CoPdAu2In intermetallic (P3m1), +2% uniaxial deformation along [0001] by HSE06 => cell volume per atom 19 Å³/atom
Cu3In2Sn (Amm2) by PBEsol => cell volume per atom 18 Å³/atom
Pt3Cu7 intermetallic (Cm) by EAM (force field) => cell volume per atom 12 Å³/atom
AlIn4AsSb4 (R3m), under biaxial strain of -1% in the (0001) plane by PET-OMat-S (machine-learned potential) => cell volume per atom 33 Å³/atom
V5ZnC2 (Immm) by HSE06 => cell volume per atom 11 Å³/atom
NbW6Al intermetallic (R-3m) by LDA => cell volume per atom 15 Å³/atom
tetragonal CHN (I4mm) by rVV10 (remark: doubtful: two programs disagree under rVV10) => cell volume per atom 12 Å³/atom
LuRu2BP (Cmcm) by SCAN+rVV10 => cell volume per atom 14 Å³/atom
CdHgZn2S4 (C2) by r²SCAN => cell volume per atom 22 Å³/atom
YTiAu6 (P1), P1 order with 67% unlike pairs by PET-OMat-S (machine-learned potential) => cell volume per atom 19 Å³/atom
SnPb2STe2 (C2/c) by r²SCAN => cell volume per atom 31 Å³/atom
GaIn4AsSb4 (Imm2), under biaxial strain of +0.8% in the (001) plane by SOGGA => cell volume per atom 32 Å³/atom
TaYNiSrO6 (F-43m) by PBEsol => cell volume per atom 12 Å³/atom
MnGa6 intermetallic (Cmcm) by PBEsol => cell volume per atom 15 Å³/atom
Na2CsAsO4 (I-42m) by HSE06 => cell volume per atom 17 Å³/atom
chalcopyrite CdSiAs2 (I-42d) by SCAN+rVV10 => cell volume per atom 24 Å³/atom